First-principles data

SiH2Cl surface species on a TaSi2(10-12) slab with silicon termination was studied in optB88-vdW//rev-vdW-DF2 (remark: the same calculation in rev-vdW-DF2 missed its lab check), where its formation energy (against SiH4(g), HCl(g) and H2(g)) equals -1.58 eV.
the wet-etch step in which NH3 in water breaks the Al-N bond of the AlN cluster model Al(OH)2(H2O)-NHAl(OH)2(H2O) (1 M etchant, 3 more waters treated explicitly, bond from the metal to the incoming group forms first) was studied in LC-ωPBE-D3(BJ)/SMD//B3LYP-D4 (remark: this method missed its lab check; the metal has fewer neighbors than in many solids, so may react far more easily than its film; the metal may hold too few waters; ωB97M-V's barriers on metals are below measured ones; forms with a further bridge, which can be much lower, were left out), where its Gibbs energy barrier at 25 °C (largest rise from the reactants or any minimum reached first) equals 70.2 kJ/mol and its log10 of the Eyring rate per bond in s⁻¹ (25 °C, 1 mol/L of etchant) equals 0.5.
The reaction N-H* + Mo(NMe2)4 → N-Mo(NMe2)3* + HNMe2 (Mo(NMe2)4 = tetrakis(dimethylamido)molybdenum) on NH2/NH-terminated amorphous Si3N4 (4.3 NH2/nm², 4.3 NH/nm²) (1.16 nm² periodic slab, gas held at 10 Pa) was studied in transition-state theory on optB88-vdW//r2SCAN+rVV10 (remark: r2SCAN+rVV10 missed its lab check on sticking probabilities; its edge-sharing tetrahedra may be unusually reactive; one patch of a glass that a learned potential made; the adsorbed and transition states count from slightly different forms of the surface; the slab has a lower form), where its Arrhenius activation energy of the reaction from the adsorbed state (250 °C) equals 0.67 eV and its log10 of the rate constant of the reaction from the adsorbed state in s⁻¹ (250 °C) equals 5.5.
one Ru atom on a free-standing h-BN monolayer with a four-atom vacancy (one N atom plus its three nearest neighbors removed) was studied in HSE06+rVV10 on r2SCAN+rVV10 geometries (remark: the same calculation in r2SCAN+rVV10 missed its lab check), where its binding energy (at its deepest site, against the free atom, positive if bound) equals 8.10 eV and its energy relative to an adatom on the pristine sheet (at its deepest site) equals -7.30 eV.
Within PBEsol ΔSCF on r2SCAN+rVV10 geometries, a surface Ge atom (bonded to H and 2 Ge, and to Zn of the adsorbate; 0.2 Å above the adsorbate-free surface's top heavy atom) beside reacted ZnEt2 (split into C2H5Zn (on Ge) and C2H5 (on Si)) on Si0.5Ge0.5(100)-(2×1), with one H on each dimer atom (coverage 0.82 per nm²) (remark: its lab check passed, but had no case like this; one random arrangement of the alloy; a 3p hole stands in for the 3d one; other products may be lower) is found to have a core-level Ge 3d5/2 binding energy (from the vacuum level of the adsorbate-free surface, calibrated to one measured line) of 33.66 eV and a core-level Ge 3d5/2 binding-energy shift (relative to the substrate's own line) of -0.02 eV.
The reaction Ru(PhEt)(Et-chd) → Ru(PhEt)* + Et-chd* (Ru(PhEt)(Et-chd) = (1-ethyl-1,4-cyclohexadiene)(ethylbenzene)ruthenium) at a full inhibitor layer of pyridine (bound by pyridine → pyridine*; 2.5 per nm²), less one molecule per cell, on clean Ru(0001) surface (1.57 nm² supercell) was studied in r2SCAN+rVV10 (remark: not checked against measurements), where its reaction energy (from the separated reactants to the adsorbed products) equals -2.56 eV.
Within r2SCAN+rVV10, SiMe3(NMe2) adsorbed on Si(111), with one Cl on each top Si atom (coverage 0.87 per nm², intact) is found to have a deformation energy of the surface of 0.00 eV, a deformation energy of the adsorbate of 0.00 eV, an interaction energy of the deformed adsorbate and surface of -0.45 eV and a nonlocal dispersion term of the adsorption energy of -0.31 eV.
an isolated pair of neutral Li and Te atoms (lowest electronic state found, relative to the separate atoms) was studied in scalar-relativistic LDA (remark: not checked against measurements), where its interaction energy (1.4 Å apart) equals 6.516 eV, its interaction energy (1.5 Å apart) equals 3.783 eV, its interaction energy (1.6 Å apart) equals 1.801 eV, its interaction energy (1.8 Å apart) equals -0.625 eV and its interaction energy (2 Å apart) equals -2.088 eV.
Within HSE06 on r2SCAN geometries, an O atom (bonded to 3 In and 1 Ga; 3.01 Å from the defect) at interstitial H (charge +1; as a hydroxyl; nearest metals In at 2.5 Å, In at 2.7 Å, In at 2.7 Å, Ga at 2.8 Å and Ga at 2.9 Å) in indium gallium oxide (amorphous, 3 In per 1 Ga) (remark: such values missed their lab check; a learned potential made the glass; includes a lasting rearrangement of the glass) is found to have a quadrupole coupling C_Q of ¹⁷O of 2.80 MHz.
Within r2SCAN+rVV10, polar orthorhombic (Pca21) ZrO2 with 12.5% Ge on the cation sites, the dopants clustered on neighbouring sites (unstressed, Zr28Ge4O64 simulation cell, polarization switching of 32 f.u. along the lowest unconstrained path identified) is found to have a volume per cation site (at the transition state) of 33.52 Å³ and a calculated band gap (at the transition state) of 4.15 eV.
Within PBEsol on rescaled r2SCAN geometries, fluorine at an interstitial site in iridium(IV) oxide (P4_2/mnm, #136) (energetically preferred site, F with 2 Ir and 6 O neighbors, HF as the F source, H2 released) (remark: not checked against measurements) is found to have a solution energy (without zero-point energy) of 4.64 eV and a solution energy (with zero-point energy from r2SCAN) of 4.60 eV.
Within r2SCAN+rVV10, the band of the Si-H stretch of SiH bonded to three C (5 modes per cell) at the reacting site before the step Si-H* + HfCl4 → Si-HfCl3* + HCl on (0001) face of 4H-SiC with each surface silicon capped by a single hydrogen atom (cell area 1.0 nm²) is found to have a harmonic wavenumber of the band's lowest mode of 2174 cm-1 and a harmonic wavenumber of the band's highest mode of 2189 cm-1.
the surface reaction SiIN(CH3)2_ads → N(CH3)2_ads + SiI_ads on tetragonal MoSi2(112), Si termination was studied in rev-vdW-DF2 (remark: not checked against measurements; the surface itself rearranges), where its reaction energy (each species adsorbed separately) equals 0.03 eV.
the gas-phase dissociative ionization e⁻ + MgMe2 → MgMe⁺ + CH3 + 2 e⁻ was studied in B2GP-PLYP-D3(BJ)//ωB97X-D3(BJ) (remark: not checked against measurements), where its thermochemical threshold energy at 0 K equals 9.23 eV.
gaseous RuI3 (name: ruthenium triiodide) was studied in ωB97M-V//ωB97X-D3(BJ), where its ground-state spin multiplicity equals 4.
V_O point defect at the 180° DW on (010) in o-ZrO2 (Pca2_1) (unflipped tetragonal distortion, zero polar-layer shift across the wall, q = 0, defect at x = 0.25, y = 0.75, z = 0.25 of the nonpolar parent cell, 3-fold O site, areal density 1/(54 Å²) on the wall) was studied in LDA on r2SCAN+rVV10 geometries (remark: not checked against measurements), where its binding energy to the wall (positive if they attract) equals 0.085 eV and its size of its energy difference between the two domains equals 0.001 eV.